DFT results

Crystal & Symmetry & System & Functional & Remark & Energy per atom relative to the bulk crystal at 0 K [eV/atom] & Surface excess energy based on nominal area at 0 K [J/m^2] \\
\hline
diplatinum silicide & I4/mmm & freestanding nanowire (growth direction [001], diameter 0.63 nm), Pt$_8$Si$_4$ per period, 12 atoms in total & PBEsol on rescaled r²SCAN geometries & not checked against measurements & 1.251 & 2.06 \\